thermal ALD of Cu on Cu(111) using sequential pulses of Cu(acac)2, HI and H2, doses: 10 Pa for 2 s then 100 Pa for 10 s then 100 Pa for 10 s, with 5 s purges, acac: acetylacetonate by a mean-field microkinetic model on optB88-vdW//rev-vdW-DF2 (worse than guessing on published processes) (remark: this model missed its lab check; the precursor already loosens a ligand as it lands; the model has no sink for the precursor's carbon, so any that stays limits growth; no sign that the precursor is stable; the window has gaps) -> atomic layer deposition window, upper temperature (scanned 50–400 °C) 400 °C
thermal ALD of Ir on Ir(211) using sequential pulses of Ir(acac)3, O3 and H2, doses: 10 Pa for 2 s then 100 Pa for 10 s then 100 Pa for 10 s, with 5 s purges, acac: acetylacetonate by a mean-field microkinetic model on optB88-vdW//rev-vdW-DF2 (worse than guessing on published processes) (remark: this model missed its lab check; every site acts as a step edge in the model; the model has no sink for the precursor's carbon, so any that stays limits growth; no sign that the precursor is stable; near this end, the outcome rests on a by-product's vapour pressure, which is very unsure; near this end, etching may be this functional's error) -> atomic layer deposition window, upper temperature (scanned 50–400 °C) 375 °C
rhodium deposition on rhodium (100) via thermal ALD half-cycles of Rh(acac)(1,5-cod) and HCOOH, doses: 10 Pa for 2 s then 100 Pa for 10 s, with 5 s purges, acac: acetylacetonate, cod: 1,5-cyclooctadiene by a mean-field microkinetic model on optB88-vdW//rev-vdW-DF2 (worse than guessing on published processes) (remark: this model missed its lab check; the model has no sink for the precursor's carbon, so any that stays limits growth; no sign that the precursor is stable) -> atomic layer deposition window, upper temperature (scanned 50–400 °C) 400 °C
O3-based thermal ALD of ruthenium from [Ru(η⁶-p-cymene)(η⁴-1,3-cyclohexadiene)] on Ru(10-15), doses: 10 Pa for 2 s then 100 Pa for 10 s, with 5 s purges, chd: 1,3-cyclohexadiene, cymene: p-cymene by a mean-field microkinetic model on optB88-vdW//rev-vdW-DF2 (worse than guessing on published processes) (remark: this model missed its lab check; every site acts as a step edge in the model; the precursor already loosens a ligand as it lands; the model has no sink for the precursor's carbon, so any that stays limits growth; no sign that the precursor is stable; saturation is unsure, as dense layers rebuild the surface; near this end, growth that counts as self-limited may still rise with the dose) -> atomic layer deposition window, upper temperature (scanned 50–400 °C) 325 °C
thermal ALD, Ni(CH2CHCH2)Cp/O3/H2, Ni on Ni(111), doses: 10 Pa for 2 s then 100 Pa for 10 s then 100 Pa for 10 s, with 5 s purges by a mean-field microkinetic model on optB88-vdW//rev-vdW-DF2 (worse than guessing on published processes) (remark: this model missed its lab check; the model has no sink for the precursor's carbon, so any that stays limits growth; no sign that the precursor is stable) -> atomic layer deposition window, upper temperature (scanned 50–400 °C) 400 °C